Relaxed structures from a DFT study of the Ga vacancy at the Ga core of the 90° Shockley partial in GaSb (F-43m)

They can include metastable forms and reference structures, such as a clean host or a free molecule. Learned potentials proposed many of the starting structures, and made any amorphous part.

The defect in the dipole's cell (Ga287Sb288, charge -1), relaxed in r2SCAN:
575
Lattice="21.2393 -21.3152 0.0118 23.7565 21.3152 -0.032 0 0 17.3492" pbc="T T T"
Sb 16.978 -14.651 0.011
Sb 24.508 -14.663 0.004
Ga 19.487 -13.762 0.012
Sb 11.877 -11.127 0.022
Sb 19.443 -11.098 0.007
Sb 26.925 -11.095 -0.001
Ga 21.951 -10.215 0.006
Sb 21.971 -7.555 0.006
Sb 29.409 -7.557 0.003
Ga 24.477 -6.662 0.003
Ga 31.901 -6.706 0.015
Ga 9.307 -6.63 0.021
Ga 16.958 -6.646 -0.003
Sb 31.921 -4.075 0.003
Sb 9.249 -3.969 0.03
Sb 24.579 -4.005 0.003
Ga 4.175 -3.105 0.017
Ga 19.612 -3.11 -0.007
Ga 27.082 -3.095 -0.004
Ga 11.712 -2.908 -0.003
Sb 27.373 -0.453 -0.013
Sb 3.919 -0.437 0.028
Sb 30.418 3.047 -0.012
Sb 38.356 3.044 -0.005
Sb 8.35 3.105 0.005
Sb 22.834 3.096 -0.004
Sb 15.513 3.27 -0.004
Ga 33.034 3.856 0.035
Ga 25.369 3.997 -0.003
Ga 40.849 4.003 -0.013
Ga 17.985 4.077 0.016
Sb 33.087 6.561 0.006
Sb 18.076 6.706 0.01
Sb 25.493 6.657 -0.002
Ga 28.02 7.537 0.003
Ga 35.619 7.488 -0.01
Ga 13.129 7.621 -0.005
Ga 20.558 7.581 0.001
Sb 13.128 10.235 -0.007
Sb 20.582 10.226 -0.003
Sb 28.06 10.201 -0.003
Ga 15.618 11.08 0.02
Ga 23.07 11.117 -0.009
Ga 30.58 11.08 0.006
Sb 15.589 13.709 0.047
Sb 23.036 13.772 -0.017
Sb 30.562 13.751 -0.005
Ga 18.057 14.61 -0.019
Ga 25.529 14.661 -0.016
Sb 25.434 17.319 -0.024
Ga 20.414 18.191 -0.022
Ga 34.409 -3.272 0.112
Ga 8.842 0.44 0.067
Ga 14.899 0.721 0.382
Sb 34.781 -0.682 0.467
Ga 12.627 0.656 1.405
Sb 13.234 -3.893 2.047
Sb 37.483 -0.579 1.958
Sb 11.876 3.174 2.043
Ga 13.176 -6.575 2.121
Ga 37.998 -3.165 2.143
Sb 30.977 -0.478 2.105
Ga 26.168 0.463 2.143
Ga 42.595 0.467 2.125
Ga 7.057 4.052 2.106
Ga 14.282 4.167 2.128
Ga 9.418 7.626 2.106
Sb 21.677 17.296 2.139
Ga 24.147 18.199 2.14
Sb 23.876 20.864 2.128
Sb 18.411 -18.201 2.172
Ga 20.899 -17.302 2.175
Sb 20.766 -14.646 2.176
Sb 28.206 -14.623 2.156
Ga 15.653 -13.814 2.18
Ga 23.258 -13.761 2.171
Sb 15.646 -11.123 2.174
Sb 23.202 -11.104 2.173
Sb 30.625 -11.068 2.153
Ga 10.621 -10.185 2.192
Ga 18.17 -10.224 2.178
Ga 25.692 -10.208 2.17
Ga 33.124 -10.248 2.167
Sb 18.2 -7.55 2.177
Sb 25.704 -7.554 2.173
Sb 33.113 -7.633 2.166
Sb 10.638 -7.488 2.18
Ga 35.587 -6.772 2.246
Ga 20.726 -6.67 2.177
Ga 28.194 -6.656 2.167
Sb 5.477 -3.974 2.195
Sb 20.835 -4.005 2.175
Sb 28.276 -4.005 2.166
Ga 15.842 -3.063 2.152
Ga 23.363 -3.105 2.173
Ga 30.776 -3.137 2.174
Ga 7.983 -3.033 2.216
Sb 23.639 -0.45 2.163
Sb 16.419 -0.446 2.202
Ga 18.898 0.447 2.191
Ga 5.162 0.456 2.224
Sb 34.274 2.976 2.248
Sb 4.626 3.093 2.163
Sb 19.152 3.102 2.17
Sb 26.608 3.102 2.167
Ga 36.94 3.826 2.158
Ga 21.647 4.003 2.174
Ga 29.189 3.968 2.166
Sb 36.882 6.54 2.153
Sb 29.283 6.64 2.171
Sb 21.768 6.66 2.168
Sb 14.357 6.778 2.171
Ga 31.838 7.481 2.188
Ga 16.85 7.582 2.173
Ga 24.267 7.561 2.169
Sb 16.863 10.211 2.179
Sb 24.309 10.221 2.163
Sb 31.867 10.18 2.171
Ga 19.339 11.106 2.165
Ga 26.815 11.114 2.163
Sb 19.301 13.751 2.156
Sb 26.796 13.777 2.157
Ga 21.778 14.646 2.152
Ga 29.305 14.675 2.162
Sb 35.567 -4.147 2.298
Sb 7.754 -0.361 2.35
Ga 33.457 0.418 2.465
Sb 12.7 -0.392 3.904
Ga 38.758 0.428 4.132
Sb 41.333 -0.457 4.248
Ga 10.667 4.152 4.21
Sb 22.152 -18.209 4.348
Ga 24.625 -17.31 4.343
Sb 16.98 -14.656 4.344
Sb 24.495 -14.659 4.345
Ga 19.49 -13.764 4.345
Ga 26.968 -13.764 4.335
Sb 19.446 -11.1 4.348
Sb 26.91 -11.118 4.34
Ga 14.392 -10.188 4.341
Ga 21.955 -10.217 4.345
Ga 29.384 -10.228 4.326
Sb 21.975 -7.555 4.348
Sb 29.372 -7.601 4.335
Sb 14.411 -7.497 4.322
Ga 31.873 -6.825 4.331
Ga 24.481 -6.66 4.345
Sb 31.866 -4.215 4.317
Sb 24.583 -4.001 4.344
Sb 39.221 -4.039 4.319
Sb 9.426 -3.809 4.35
Ga 4.139 -3.119 4.346
Ga 27.09 -3.102 4.338
Ga 12.087 -2.992 4.257
Sb 3.841 -0.453 4.341
Sb 27.327 -0.447 4.336
Ga 29.836 0.429 4.277
Ga 1.315 0.456 4.33
Ga 15.17 0.462 4.317
Sb 15.452 3.12 4.263
Sb 22.858 3.106 4.346
Sb 38.344 3.071 4.309
Sb 8.217 3.231 4.321
Ga 17.938 3.998 4.325
Ga 25.387 4.011 4.339
Ga 40.857 3.996 4.304
Sb 18.044 6.648 4.333
Sb 25.512 6.674 4.337
Sb 10.654 6.773 4.259
Ga 20.533 7.543 4.332
Ga 35.627 7.48 4.329
Ga 13.128 7.633 4.325
Ga 28.038 7.563 4.333
Sb 13.122 10.25 4.339
Sb 20.567 10.195 4.327
Sb 28.088 10.235 4.33
Ga 15.624 11.06 4.348
Ga 23.055 11.098 4.331
Ga 30.615 11.131 4.328
Sb 23.023 13.753 4.323
Sb 30.627 13.82 4.322
Ga 18.06 14.631 4.325
Ga 25.514 14.644 4.322
Sb 25.409 17.3 4.313
Ga 20.429 18.204 4.3
Sb 11.88 -11.133 4.352
Ga 16.955 -6.646 4.353
Ga 9.395 -6.52 4.353
Sb 17.051 -3.976 4.352
Ga 19.617 -3.113 4.359
Sb 20.006 -0.466 4.393
Ga 22.523 0.456 4.379
Sb 30.415 3.049 4.359
Ga 33.053 3.867 4.431
Sb 33.087 6.568 4.386
Sb 15.61 13.683 4.37
Ga 34.289 -3.286 4.466
Ga 8.807 0.661 4.639
Sb 33.799 -0.691 4.932
Ga 11.098 0.742 5.631
Sb 31.184 -0.651 6.275
Sb 37.736 -0.479 6.376
Ga 42.549 0.456 6.431
Sb 11.807 3.206 6.373
Ga 14.278 4.058 6.397
Ga 9.426 7.61 6.444
Sb 18.387 -18.207 6.514
Ga 20.884 -17.311 6.52
Sb 20.755 -14.653 6.52
Sb 28.2 -14.607 6.525
Ga 15.708 -13.755 6.516
Ga 23.25 -13.769 6.519
Sb 15.672 -11.079 6.513
Sb 23.196 -11.111 6.518
Sb 30.631 -11.075 6.493
Ga 10.624 -10.196 6.519
Ga 18.192 -10.202 6.521
Ga 25.687 -10.221 6.514
Ga 33.121 -10.226 6.52
Sb 25.699 -7.568 6.516
Sb 33.112 -7.604 6.523
Sb 10.636 -7.498 6.517
Sb 18.216 -7.534 6.525
Ga 35.605 -6.785 6.544
Ga 20.742 -6.662 6.523
Ga 28.191 -6.693 6.512
Ga 13.167 -6.581 6.508
Sb 5.447 -4.013 6.504
Sb 20.857 -4 6.53
Sb 28.253 -4.049 6.511
Sb 13.206 -3.888 6.516
Ga 30.751 -3.248 6.476
Ga 7.948 -3.08 6.494
Ga 23.388 -3.102 6.526
Ga 37.974 -3.144 6.473
Sb 16.222 -0.458 6.545
Ga 18.784 0.455 6.548
Ga 26.219 0.471 6.54
Sb 4.615 3.111 6.511
Sb 19.122 3.101 6.506
Sb 26.602 3.114 6.519
Ga 21.638 3.998 6.512
Ga 29.166 3.99 6.507
Ga 37.052 3.966 6.506
Ga 7.052 4.074 6.511
Sb 36.957 6.638 6.496
Sb 14.33 6.697 6.478
Sb 21.756 6.656 6.506
Sb 29.275 6.657 6.508
Ga 16.824 7.543 6.493
Ga 31.818 7.526 6.524
Ga 24.263 7.55 6.505
Sb 16.85 10.177 6.509
Sb 24.303 10.209 6.5
Sb 31.858 10.208 6.505
Ga 19.33 11.077 6.491
Ga 26.81 11.095 6.499
Sb 19.302 13.722 6.48
Sb 26.783 13.756 6.491
Ga 21.771 14.645 6.488
Ga 29.292 14.641 6.485
Sb 21.673 17.3 6.474
Ga 24.143 18.203 6.479
Sb 23.855 20.868 6.464
Sb 35.576 -4.16 6.576
Ga 15.808 -3.114 6.553
Sb 7.437 -0.448 6.596
Sb 23.693 -0.45 6.56
Ga 4.938 0.457 6.561
Sb 34.527 3.041 6.586
Ga 35.268 0.458 6.788
Sb 11.345 -0.37 8.182
Sb 39.221 -4.084 8.622
Ga 11.742 -3.013 8.611
Sb 27.542 -0.454 8.626
Sb 41.411 -0.463 8.626
Ga 30.146 0.432 8.6
Ga 38.901 0.404 8.568
Sb 30.475 3.081 8.643
Sb 15.443 3.297 8.648
Ga 10.667 4.149 8.555
Sb 10.644 6.763 8.619
Ga 13.13 7.587 8.648
Ga 18.061 14.592 8.643
Sb 25.415 17.305 8.649
Ga 20.42 18.187 8.642
Sb 22.155 -18.208 8.694
Ga 24.632 -17.309 8.698
Sb 16.982 -14.65 8.689
Sb 24.507 -14.653 8.69
Ga 19.49 -13.759 8.692
Ga 26.977 -13.732 8.696
Sb 11.882 -11.117 8.693
Sb 19.447 -11.093 8.693
Sb 26.932 -11.086 8.687
Ga 14.398 -10.193 8.687
Ga 21.957 -10.211 8.69
Ga 29.418 -10.198 8.672
Sb 29.43 -7.553 8.68
Sb 14.419 -7.504 8.681
Sb 21.983 -7.549 8.694
Ga 24.493 -6.657 8.69
Ga 31.923 -6.683 8.688
Ga 9.319 -6.644 8.685
Ga 16.961 -6.65 8.703
Sb 9.24 -3.973 8.677
Sb 17.066 -3.979 8.721
Sb 24.609 -3.995 8.694
Sb 31.967 -4.039 8.685
Ga 4.155 -3.122 8.682
Ga 19.622 -3.109 8.705
Ga 27.126 -3.094 8.689
Sb 3.811 -0.461 8.749
Ga 1.272 0.45 8.705
Ga 8.748 0.453 8.7
Ga 22.466 0.452 8.725
Ga 15.43 0.703 8.733
Sb 38.36 3.044 8.667
Sb 8.285 3.108 8.65
Sb 22.83 3.097 8.692
Ga 33.087 3.898 8.705
Ga 25.37 4 8.692
Ga 40.854 4.002 8.662
Ga 17.979 4.06 8.669
Sb 33.099 6.591 8.675
Sb 18.046 6.695 8.673
Sb 25.493 6.659 8.681
Ga 28.024 7.532 8.684
Ga 35.634 7.502 8.661
Ga 20.54 7.567 8.671
Sb 13.126 10.21 8.661
Sb 20.565 10.215 8.669
Sb 28.063 10.2 8.673
Ga 15.62 11.048 8.677
Ga 23.057 11.105 8.666
Ga 30.585 11.081 8.68
Sb 15.597 13.674 8.696
Sb 23.023 13.76 8.659
Sb 30.564 13.755 8.663
Ga 25.517 14.648 8.658
Ga 34.476 -3.263 8.789
Sb 19.908 -0.455 8.752
Sb 35.017 -0.681 9.187
Ga 11.909 0.688 10.508
Sb 37.595 -0.651 10.61
Sb 28.22 -14.651 10.85
Sb 30.634 -11.094 10.839
Ga 33.123 -10.253 10.839
Sb 33.11 -7.633 10.845
Ga 28.219 -6.648 10.846
Ga 13.133 -6.546 10.823
Sb 13.13 -3.837 10.796
Ga 38.025 -3.255 10.812
Ga 15.735 -3.072 10.847
Ga 26.309 0.446 10.83
Ga 42.547 0.462 10.818
Sb 26.634 3.096 10.843
Sb 11.812 3.301 10.768
Ga 36.946 3.85 10.826
Ga 7.111 4.015 10.842
Sb 29.294 6.619 10.841
Sb 36.893 6.559 10.826
Sb 21.737 6.651 10.844
Sb 14.334 6.76 10.841
Ga 24.247 7.549 10.845
Ga 9.435 7.59 10.818
Sb 24.294 10.21 10.838
Sb 31.862 10.174 10.846
Ga 19.327 11.095 10.84
Ga 26.803 11.098 10.837
Sb 19.29 13.742 10.832
Sb 26.781 13.761 10.83
Ga 21.767 14.639 10.829
Ga 29.291 14.65 10.834
Sb 21.664 17.291 10.816
Ga 24.135 18.191 10.818
Sb 23.822 20.853 10.831
Sb 18.405 -18.201 10.853
Ga 20.895 -17.301 10.859
Sb 20.766 -14.646 10.856
Ga 15.661 -13.804 10.856
Ga 23.259 -13.758 10.856
Sb 15.651 -11.114 10.856
Sb 23.211 -11.102 10.853
Ga 10.618 -10.2 10.865
Ga 18.174 -10.214 10.864
Ga 25.702 -10.202 10.857
Sb 10.617 -7.505 10.858
Sb 18.205 -7.538 10.877
Sb 25.726 -7.548 10.854
Ga 35.604 -6.836 10.898
Ga 20.735 -6.662 10.864
Sb 35.603 -4.227 10.948
Sb 5.448 -4.001 10.857
Sb 20.848 -3.996 10.877
Sb 28.327 -3.995 10.854
Ga 7.958 -3.094 10.875
Ga 23.385 -3.099 10.862
Ga 30.834 -3.122 10.874
Sb 31.15 -0.47 10.857
Sb 23.722 -0.45 10.862
Ga 5.101 0.452 10.892
Ga 18.622 0.463 10.898
Sb 34.303 3.02 10.916
Sb 4.653 3.097 10.854
Sb 19.072 3.098 10.86
Ga 29.22 3.939 10.857
Ga 21.602 3.992 10.851
Ga 14.287 4.14 10.862
Ga 31.842 7.479 10.866
Ga 16.833 7.567 10.85
Sb 16.849 10.198 10.854
Sb 7.7 -0.423 10.956
Sb 15.967 -0.402 11.035
Ga 33.67 0.431 11.126
Sb 41.268 -0.462 12.931
Ga 38.683 0.435 12.883
Sb 22.162 -18.209 13.023
Ga 24.638 -17.31 13.027
Sb 16.977 -14.662 13.019
Sb 24.505 -14.66 13.022
Ga 19.487 -13.769 13.021
Ga 26.985 -13.774 13.026
Sb 11.878 -11.129 13.03
Sb 19.45 -11.105 13.023
Sb 26.924 -11.123 13.019
Ga 14.385 -10.175 13.013
Ga 21.959 -10.218 13.02
Ga 29.397 -10.221 13.006
Sb 21.991 -7.558 13.021
Sb 29.392 -7.589 13.015
Sb 14.392 -7.478 13.002
Ga 31.884 -6.775 13.013
Ga 24.496 -6.656 13.019
Ga 9.35 -6.596 13.035
Ga 16.931 -6.608 13.031
Sb 31.92 -4.16 13.031
Sb 39.22 -4.056 13.021
Sb 24.615 -4 13.019
Sb 9.317 -3.908 13.035
Ga 4.139 -3.133 13.026
Ga 19.564 -3.093 13.025
Ga 27.126 -3.094 13.023
Ga 11.866 -2.952 12.998
Sb 3.829 -0.469 13.019
Sb 27.459 -0.451 13.03
Sb 11.83 -0.239 12.969
Ga 22.431 0.449 13.011
Ga 1.3 0.453 13.008
Sb 22.83 3.093 13.009
Sb 38.324 3.084 12.988
Sb 8.36 3.164 13.022
Ga 17.881 3.994 13.033
Ga 25.375 3.989 13.006
Ga 40.847 3.99 12.982
Sb 18.013 6.649 13.023
Sb 10.675 6.748 12.985
Sb 25.498 6.653 13.004
Ga 20.51 7.538 13.013
Ga 28.029 7.535 13.002
Ga 35.629 7.485 13.006
Ga 13.135 7.633 13.024
Sb 13.126 10.25 13.01
Sb 20.554 10.192 13.006
Sb 28.072 10.206 13
Ga 15.627 11.055 13.034
Ga 23.045 11.093 13.007
Ga 30.596 11.097 13.008
Sb 23.014 13.75 12.999
Sb 30.589 13.779 13
Ga 18.056 14.616 13.009
Ga 25.507 14.637 12.997
Sb 25.404 17.294 12.989
Ga 20.419 18.202 12.982
Sb 16.986 -3.926 13.051
Ga 34.385 -3.288 13.091
Sb 19.836 -0.436 13.069
Ga 30.018 0.373 13.11
Ga 8.965 0.557 13.118
Sb 30.442 3.033 13.051
Sb 15.349 3.179 13.053
Ga 33.056 3.872 13.108
Ga 10.798 4.125 13.119
Sb 33.093 6.571 13.063
Sb 15.605 13.675 13.057
Ga 14.618 0.599 13.212
Sb 33.977 -0.724 13.449
Sb 37.702 -0.492 15.129
Ga 42.517 0.45 15.115
Sb 23.844 20.869 15.143
Sb 18.379 -18.209 15.187
Ga 20.878 -17.317 15.188
Sb 20.754 -14.658 15.191
Sb 28.23 -14.654 15.19
Ga 15.701 -13.761 15.187
Ga 23.249 -13.771 15.19
Sb 15.669 -11.087 15.175
Sb 23.201 -11.112 15.19
Sb 30.633 -11.074 15.173
Ga 10.617 -10.2 15.201
Ga 18.187 -10.202 15.184
Ga 25.691 -10.212 15.181
Ga 33.121 -10.224 15.193
Sb 25.711 -7.56 15.188
Sb 33.108 -7.603 15.197
Sb 10.622 -7.507 15.204
Sb 18.213 -7.535 15.178
Ga 35.599 -6.778 15.232
Ga 20.738 -6.66 15.18
Ga 28.201 -6.663 15.183
Ga 13.139 -6.546 15.177
Sb 5.448 -4.008 15.191
Sb 20.845 -4 15.171
Sb 28.294 -4.019 15.194
Sb 13.117 -3.856 15.208
Ga 37.965 -3.151 15.175
Ga 7.95 -3.083 15.2
Ga 23.377 -3.106 15.175
Ga 30.774 -3.117 15.166
Ga 15.699 -3.009 15.229
Sb 31.372 -0.556 15.186
Sb 23.672 -0.454 15.161
Sb 7.619 -0.421 15.216
Ga 5.069 0.454 15.152
Ga 18.524 0.463 15.229
Ga 26.199 0.458 15.161
Sb 11.883 2.916 15.174
Sb 4.651 3.1 15.173
Sb 19.086 3.089 15.192
Sb 26.602 3.102 15.18
Ga 7.112 4.005 15.205
Ga 21.609 3.983 15.175
Ga 29.17 3.986 15.184
Ga 37.028 3.961 15.193
Ga 14.181 4.126 15.227
Sb 21.744 6.647 15.177
Sb 36.949 6.632 15.172
Sb 14.342 6.742 15.187
Sb 29.271 6.65 15.181
Ga 24.254 7.54 15.173
Ga 31.815 7.514 15.203
Ga 9.44 7.612 15.151
Ga 16.83 7.567 15.199
Sb 16.855 10.2 15.203
Sb 24.299 10.203 15.171
Sb 31.854 10.196 15.185
Ga 19.335 11.09 15.176
Ga 26.807 11.089 15.17
Sb 19.303 13.733 15.169
Sb 26.782 13.754 15.164
Ga 29.29 14.642 15.169
Ga 21.771 14.655 15.166
Sb 21.673 17.311 15.157
Ga 24.148 18.207 15.158
Sb 35.567 -4.159 15.265
Sb 34.504 3.032 15.267
Sb 15.87 -0.332 15.399
Ga 35.216 0.445 15.434
Sb 11.284 -0.35 16.757
Ga 29.925 0.402 17.197
Ga 10.761 4.13 17.206
Ga 26.977 -13.742 17.339
Ga 14.395 -10.206 17.346
Ga 29.402 -10.192 17.338
Sb 14.424 -7.523 17.319
Sb 39.209 -4.068 17.328
Sb 17.058 -3.978 17.326
Sb 19.929 -0.458 17.305
Sb 41.393 -0.463 17.321
Ga 38.883 0.405 17.3
Ga 1.346 0.45 17.344
Ga 22.46 0.452 17.316
Sb 10.661 6.749 17.31
Sb 22.155 -18.214 17.352
Ga 24.631 -17.321 17.35
